## Cr2SiO4 (Fddd), (010) surface
r2SCAN meta-GGA results
E_surf: 1.04 J/m2

## (120) orthorhombic ordered Mg₀.₇₅Hg₀.₂₅O surface (#31)
r2SCAN meta-GGA results
E_surf: 1.15 J/m2

## Sr2ZnGe2O7 (P-421m), (201) surface
r2SCAN+rVV10 results
remark: perhaps lowered by a distortion
E_surf: 1.09 J/m2

## (201) orthorhombic CrCoSi surface (#62)
r2SCAN meta-GGA results
E_surf: 2.50 J/m2

## (100) tetragonal ScZr₂In surface (#139)
r2SCAN meta-GGA results
E_surf: 1.50 J/m2

## thorite (ThSiO₄), (100) slab
r2SCAN+rVV10 results
E_surf: 1.08 J/m2

## (11-20) wurtzite BeO surface (#186)
r2SCAN meta-GGA results
E_surf: 1.62 J/m2

## (01-15) rhombohedral Ag₂ZrTeO₆ surface (#148)
r2SCAN meta-GGA results
E_surf: 1.13 J/m2

## (110) orthorhombic SiTe surface (#62)
r2SCAN+D4 results
E_surf: 0.22 J/m2

## (113) tetragonal Fe₃Co₄Ge surface (#123)
r2SCAN meta-GGA results
E_surf: 2.45 J/m2

## (011) orthorhombic TiW₂Re surface (#71)
r2SCAN meta-GGA results
E_surf: 3.56 J/m2

## (21-30) NiAs-type AuSn surface
r2SCAN meta-GGA results
E_surf: 0.68 J/m2

## (10-11) trigonal NdHfSbO₆ surface (#149)
r2SCAN meta-GGA results
E_surf: 1.12 J/m2

## (0001) dhcp Pr surface (#194)
r2SCAN meta-GGA results
E_surf: 0.85 J/m2

## (0001) trigonal CsSn₆Te₈ surface (#147)
r2SCAN+rVV10 results
E_surf: 0.32 J/m2

## LiSbTeO6 (P-31c), (0001) surface
r2SCAN meta-GGA results
remark: may be polar
E_surf: 0.84 J/m2